Simulation summary

r2SCAN+D4 predicts that hexagonal Ge2Sb2Te5 (P-3m1) has a sliding barrier ΔE_slide of 1.99 meV Å⁻² and a sliding barrier ΔE_slide (larger value if there are two inequivalent gaps) of 1.99 meV Å⁻².
r2SCAN+D3 gives claudetite (arsenic trioxide) a sliding barrier ΔE_slide of 5.00 meV Å⁻² and a sliding barrier ΔE_slide (larger value if there are two inequivalent gaps) of 5.00 meV Å⁻².